Calculations on a manganese-on-silicon substitution (MnSi) in zircon (ZrSiO4) with r2SCAN yield a shortest Mn–O bond length, q = -1 of 1.82 Å, a manganese displacement from the lattice site in the -1 charge state of 0.00 Å, a shortest Mn–O bond length, q = -2 of 1.89 Å and a manganese displacement from the lattice site in the -2 charge state of 0.00 Å.

Calculations on manganese at an interstitial site (Mn_i) in A-type La2O3 with HSE06 yield a shortest Mn–O bond length, q = +5 of 1.93 Å, a shortest Mn–O bond length, q = +4 of 1.77 Å, a shortest Mn–O bond length, q = +3 of 1.93 Å, a shortest Mn–O bond length, q = +2 of 2.01 Å, a shortest Mn–O bond length, q = +1 of 1.97 Å and a shortest Mn–O bond length, q = -1 of 1.82 Å.